DFT results

When hole carriers in Sr₂SnSeS₃ (space group Ama2) is calculated with r2SCAN + spin-orbit coupling, the thermopower S with 1e+18 carriers/cm³ at 300 K is 586 μV K⁻¹, the thermopower S with 1e+19 carriers/cm³ at 300 K is 389 μV K⁻¹, the thermopower S with 1e+20 carriers/cm³ at 300 K is 200 μV K⁻¹ and the thermopower S with 1e+21 carriers/cm³ at 300 K is 59 μV K⁻¹.